DFT results

Fe₄Zn₃, (001) film, parent-cubic {100} orientation, with a thickness of about 10 Å / SCAN+rVV10 / net magnetic moment 1.33 μB/atom
MoCo₂Pt (space group I4̄m2) / OFR2 / net magnetic moment 0.57 μB/atom
RuCo2Cu2Al5 (space group Amm2) / optB88-vdW / net magnetic moment 0.04 μB/atom
Mn₂AlZn (space group P4/mmm) / DFT-LDA / net magnetic moment 1.11 μB/atom
L12 TmPt₃ / PBEsol+SOC / net magnetic moment 0.41 μB/atom
Co₄Pd (space group R3̄m), (101̄1) facet, d_slab = 8.8 Å / HSE06 hybrid DFT (remark: doubtful: the cells may be in different spin or electronic states, so their differences needn't come from the stated change) / net magnetic moment 1.65 μB/atom
MnSi₂ (space group I4/mmm) / HSE06 hybrid DFT / net magnetic moment 0.33 μB/atom
Ca₂MnBr₆ (space group C2/m), sheet, number of layers: 1 / HSE06 hybrid DFT / net magnetic moment 0.56 μB/atom